DFT results

Zr6In2N (Fm-3m) was studied in DFT-r2SCAN, where its formation energy from the elements equals -0.64 eV atom⁻¹.
MgAl2GeN4(102) (I-42m) was studied in DFT-r2SCAN, where its surface energy per unit area equals 2.26 J/m².